DFT results

Crystal	Space group	System	Theory	δ(Ir) relative to metallic Ir [mm/s]
cubic intermetallic HoIr2	Fd-3m, no. 227	193Ir Mössbauer spectrum	r²SCAN	1.07